Calculated properties

Compound & Symmetry & Functional & Volume [A^3/atom] \\
\hline
LaBS$_3$ & Pna2$_1$, no. 33 & DFT-r2SCAN & 21.3 \\
FePdCl$_4$ & C2/c, no. 15 & r2SCAN+U & 22.9 \\